Q: What does DFT-PBE give for NaAgZr2F11 [P-1, no. 2]?
A: The net magnetization is 0.07 Bohr magnetons per atom.

Q: What does DFT-PBE give for Gd5Mn2O12 [C2/m, no. 12]?
A: The net magnetization is 1.37 Bohr magnetons per atom.

Q: What does DFT-r2SCAN give for MnP [P63/mmc]?
A: The net magnetization is 0.00 Bohr magnetons per atom.
When MnP (Pnma) is measured, the saturation moment per atom is 0.6 μB.

Q: What does DFT-HSE06 give for AcNbO4 [I41/amd, no. 141]?
A: The net magnetization is 0.00 Bohr magnetons per atom.

Task: estimate the DFT-PBE result for Ti4P3 [I-43d, no. 220].
Answer: net magnetization 0.00 Bohr magnetons per atom

Task: estimate the DFT-r2SCAN result for Sr2Mn2AgAs3 [P3m1, no. 156].
Answer: net magnetization 0.00 Bohr magnetons per atom

Task: estimate the DFT-r2SCAN result for AgZnVO4 [Pc, no. 7].
Answer: net magnetization 0.00 Bohr magnetons per atom

Task: estimate the r2SCAN+rVV10 result for CsKSnI6 [Cm].
Answer: net magnetization 0.00 Bohr magnetons per atom